Simulation summary

| compound | space group | case | theory | remark | result |
|---|---|---|---|---|---|
| O vacancy decorated with 2 H atoms in the interfacial region of amorphous Al2O3 on monolayer MoS2 | - | 1.5 Å into the amorphous Al2O3 from interface 1 | HISS | one site in one model; the passivant doesn't stay bonded at the defect; includes a wider rearrangement of the stack; an unsure charge correction; the same calculation in HSE06 missed its lab check | transition level above valence band of monolayer MoS2 (+4/+2) 1.90 eV |
| α-cristobalite SiO2(101) with 4.9 single silanols per nm² | - | reaction O-In(NMe2)2* + NH3 → O-In(NH2)(NMe2)* + HNMe2 (co-reactant's ligand exchange; following O-H* + In(NMe2)3 → O-In(NMe2)2* + HNMe2; the grafted In is bonded to one O and one OH of the surface), 1.63 nm² cell | HSE06-D3(BJ)//r²SCAN+rVV10 | not checked against measurements; the starting surface has a lower form | adsorption energy before reaction (negative if bound) -0.82 eV; reaction energy (from the separated reactants to the separated products) 0.60 eV; reaction energy (from the separated reactants to the separated products, at the best site found) -0.04 eV; reaction energy (from the separated reactants to the adsorbed products, before desorption) -0.62 eV; desorption energy of the gaseous product 1.22 eV |
| aluminum arsenide | - | tellurium-silicon pair (Te_As–Si_Al), in its lowest form at each charge | DD-r²SCAN | not checked against measurements | relaxation volume (charge 0) 8.0 Å³; slope of the formation energy with tensile biaxial strain in the (001) plane (charge 0) -41 meV/%; slope of the formation energy with tensile strain under uniaxial stress along [110] (charge 0, minimum over orientations) -37 meV/%; slope of the formation energy with tensile strain under uniaxial stress along [110] (charge 0, maximum over orientations) -3 meV/% |
| melt-quenched amorphous InGaZnO4 (quench rate 270 K/ps) | - | In atom (bonded to 6 O; 3.53 Å from the defect) (the higher in coupling of 2 such) at an O vacancy with one H 2.7 Å away (charge -1; as H on metal; the missing O was bonded to 1 In, 1 Ga and 1 Zn; the metals nearest to the vacant site are In at 1.3 Å, Ga at 1.6 Å, Zn at 2.7 Å, In at 3.1 Å and Ga at 3.4 Å) | r2SCAN | such values missed their lab check, which had only other elements; a learned potential made the glass; metals trap two of the electrons, and in HSE06 such forms are almost never as stable as charge +1; the sign means little, as η is near 1 | quadrupole coupling C_Q of ¹¹⁵In -191 MHz; field-gradient asymmetry η 0.94 |
| an O vacancy with added 2 F near the interface of amorphous Al2O3 on monolayer WSe2 | - | 1.7 Å into the amorphous Al2O3 from interface 1 | r²SCAN+rVV10 | one site in one model; not checked against measurements | binding energy (positive if bound) relative to 2 separate atoms of interstitial F 4.1 Å into the amorphous Al2O3 (Fermi level at the VBM of monolayer WSe2) 5.58 eV; binding energy (positive if bound) relative to 2 separate atoms of interstitial F 4.1 Å into the amorphous Al2O3 (Fermi level at mid-gap of monolayer WSe2) 4.17 eV; binding energy (positive if bound) relative to 2 separate atoms of interstitial F 4.1 Å into the amorphous Al2O3 (Fermi level at the CBM of monolayer WSe2) 2.76 eV |
| T-phase (P42/nmc) ZrO2 (101) film with 6 layers of metal ions and vacuum on both sides | - | indexed on a 3.6 × 3.6 × 5.2 Å cell, with 2 H2O taken up on each face, doped with 2 Al for Zr and 1 O vacancy per 45 Å² cell, dopants in the outermost cation layer | r²SCAN on r²SCAN+rVV10 geometries | not checked against measurements; includes a lasting rearrangement of the host; sensitive to the arrangement of H | change on doping in the vacuum-level step (face near the dopants minus far face) 0.22 eV |
| monoclinic gallium oxide | - | vacancy-calcium pair (V_O–Ca_Ga), charge +2, spin 1/2, on the Ga site with 4 O at a mean 1.84 Å and the O site with 3 Ga at a mean 1.91 Å, about C1 symmetry | PBEsol on HSE06 geometries | - | net spin on all the Ca atoms 0.00 electrons; net spin on all the Ga atoms -0.02 electrons; net spin on all the O atoms 1.02 electrons |
| short-circuited TiN(111)/AlN(0001)/TiN(111) capacitor with a wurtzite film and Ti-terminated electrodes | - | 8 cation planes thick, rock-salt TiN strained to fit the film, abrupt single-domain model, with 1 N added for each outermost cation at its top interface, polarized away from the top interface | TASK on r²SCAN+rVV10 geometries | the same calculation in HSE06 missed its lab check; an electrode reconstructed | electron barrier (interface that the polarization points away from) 4.68 eV; electron barrier (interface that the polarization points toward) 3.44 eV; hole barrier (interface that the polarization points away from) 1.29 eV; hole barrier (interface that the polarization points toward) 2.53 eV |
| CH3CH(CH3)OH(ad) → CH3C(CH3)OH(ad) + H(ad) on Cp/Ru(0001) (Cp precoverage 1.9 × 10¹⁴ cm⁻²) | - | 1.59 nm² cell | r²SCAN+rVV10//rev-vdW-DF2 | the same calculation in rev-vdW-DF2 missed its lab check on clean surfaces' barriers; the clean surface's cell may differ in width | energy of the transition state less that on the clean surface, both relative to the gas 0.41 eV |
| titanium monosilicide | #62 | Sb dissolved, rich limits set by the pure elements or spontaneous vacancies, ignoring other compounds | r2SCAN | this method missed its lab check | equilibrium activation energy of diffusion by Si vacancies, from its most stable site (Ti-rich) 4.06 eV; equilibrium activation energy of diffusion by Si vacancies, from its most stable site (Si-rich) 5.67 eV |
| clean In0.5Ga0.5As(110) surface | - | etch step *AsH + HCl(g) → Cl (on 1 In) + *AsH-H (HCl splitting its H-Cl bond; once the site has reacted with 1 HCl), 1.46 nm² cell | r²SCAN+rVV10 | the alloy is an ordered stand-in | length of the new As-H bond in the product 1.52 Å |
| Ru diffusing through the bulk of bcc Mo | - | - | r2SCAN | this method missed its lab check | energy of the substitutional Ru above the most stable state of Ru there 0.00 eV; energy of the pair of substitutional Ru and a vacancy on Mo sites above the most stable state of Ru there 2.68 eV |
| wurtzite GaN | P63mc | In on Ga's site next to Mn on Ga's site, charge -1, spin 5/2, about Cs symmetry, nucleus: In with 4 N at 2.08 to 2.11 Å, part of the defect, 3.21 Å from the atom with the most spin | HSE06 | - | quadrupole coupling eQVzz/h of ¹¹⁵In -76.4 MHz; field-gradient asymmetry η 0.25; net spin on the atom (in its Voronoi cell) 0.006 electrons; net s spin on the atom (in its PAW sphere) 0.001 electrons; net p spin on the atom (in its PAW sphere) 0.001 electrons; net d spin on the atom (in its PAW sphere) 0.003 electrons |
| a CuInP2S6-type monolayer of CuGaP2Se6 at the transition state of uniform reversal with its dipole like the polar form's | - | the polar form is taken with its dipole pointing up, in an applied vertical field D/ε0, positive upward, atoms held fixed | PBEsol | not checked against measurements | energy relative to its polar form at 2 V/nm 41.15 meV per 10-atom cell |
| amorphous In-Zn oxide (In:Zn = 1:1) | - | Zn atom (bonded to 4 O; 2.69 Å from the defect) at an O vacancy (charge +2; the missing O was bonded to 2 In and 2 Zn; nearest metals In at 2.4 Å, In at 2.7 Å, Zn at 2.7 Å, Zn at 2.7 Å and Zn at 2.7 Å) | r2SCAN | not checked against measurements; a learned potential made the glass; without the cell's charged background, about 0.2 eV higher per unit of positive charge; with the core hole its sign may differ | initial-state Zn 1s binding-energy shift (relative to its element's mean in the defect-free film) 0.34 eV; initial-state Zn 1s binding-energy shift (relative to the same atom without the defect) 0.24 eV |
| amorphous indium gallium oxide with an atomic In:Ga ratio of 1:1 | - | O atom (bonded to 1 In and 2 Ga; 2.83 Å from the defect) at an O vacancy holding two H (charge +2; as one H on metal and a hydroxyl; the missing O was bonded to 2 In and 2 Ga; nearest metals Ga at 2.0 Å, In at 2.3 Å, Ga at 2.3 Å, In at 3.0 Å and In at 3.3 Å) | HSE06 on r²SCAN geometries | such values missed their lab check; a learned potential made the glass | quadrupole coupling C_Q of ¹⁷O 4.93 MHz |
| reaction Ru(chd)(CO)3* → Ru(cyclo[CH2CHCHCHCHCH])(CO)3* + H* on Al-terminated RuAl(100) precovered with 14.9 Al per nm² | - | 1.61 nm² cell, chd: 1,3-cyclohexadiene | harmonic transition-state theory on rev-vdW-DF2 | this method missed its lab check on clean surfaces' barriers; the layer is metastable; may be too fast, as any rise to the separated fragments isn't counted | log10 of the reaction probability per collision from the gas (300 °C) -9.8 |
| germanium | - | nitrogen-gallium pair (N_Ge–Ga_Ge), in its lowest form at each charge | DD-r²SCAN | - | lowest principal value of the elastic dipole (positive if it expands the crystal) (charge -2, Fermi level at the valence band top) -14.4 eV; middle principal value of the elastic dipole (positive if it expands the crystal) (charge -2, Fermi level at the valence band top) -14.2 eV; highest principal value of the elastic dipole (positive if it expands the crystal) (charge -2, Fermi level at the valence band top) 5.1 eV |
| amorphous gallium zinc oxide with an atomic Ga:Zn ratio of 2:1 | - | O atom (neighbours Ga at 1.86 Å (which has 4 O), Zn at 2.01 Å (4 O), Zn at 2.06 Å (4 O), Zn at 2.15 Å (4 O); 2.42 Å from the defect) at an O vacancy (charge +2; the missing O was bonded to 2 Ga and 1 Zn; nearest metals Zn at 1.9 Å, Ga at 2.5 Å, Ga at 2.8 Å, Ga at 2.8 Å and Ga at 3.2 Å) | LAK on r²SCAN geometries | such values missed their lab check; a learned potential made the glass | quadrupole coupling C_Q of ¹⁷O -2.66 MHz; field-gradient asymmetry η 0.40 |
| BAs (F-43m) with Si on 6.25% of the B sites (2.3×10²¹ cm⁻³) | - | periodic array of neutral dopants, at the undoped r2SCAN lattice, no spin-orbit coupling | LAK on r²SCAN geometries | not checked against measurements | number of free electrons per dopant 1 |
| wurtzite AlN | P63mc | Ca on Al's site next to Ga on Al's site, charge +1, spin 1, about C1 symmetry, nucleus: Ca with 5 N at 2.16 to 2.86 Å, part of the defect, 2.22 Å from the atom with the most spin | r²SCAN on HSE06 geometries | the sign means little, as η is near 1 | quadrupole coupling eQVzz/h of ⁴³Ca -3.18 MHz |
| the reaction CH3OH* → CH3O* + H* on Ir(111) precovered with 2.9 CH2CHCH2 per nm² | - | 1.03 nm² cell | rev-vdW-DF2 | this method missed its lab check on clean surfaces' barriers | activation barrier from the adsorbed reactant 0.54 eV; reverse activation barrier from the separately adsorbed products 0.64 eV |
| an As dangling bond (backed by one Al, one Ga and one In) near the interface of Al2O3 on As-terminated In0.5Ga0.5As(001) | - | 1.0 Å into the In0.5Ga0.5As from interface 2, the lower As-terminated (001) face of In0.5Ga0.5As against Al2O3, total charge 0, reaction: As-H + NH3 → As-NH2 + H2 | r²SCAN+rVV10 | one path at one site in one model; not checked against measurements | forward barrier 2.30 eV; reverse barrier 0.92 eV; reaction energy (final less initial state) 1.37 eV |
| gallium arsenide | - | vacancy-arsenic pair (V_Ga–As_Ga), charge 0, spin 1/2, about C1 symmetry, nucleus: As with 3 Ga at 2.42 to 2.45 Å, 3.66 Å from the atom with the most spin | DD-PBE0 on HSE06 geometries | probably depends on the cell's size; the isotropic part lacks core polarization | isotropic ⁷⁵As hyperfine coupling a 56.3 MHz; axial ⁷⁵As hyperfine coupling b (A∥ = a + 2b) 12.7 MHz |